Computed values

1. monoclinic Pt4Ni in No. 12: GGA-PBEsol magnetic moment per atom 0.3 μ_B/atom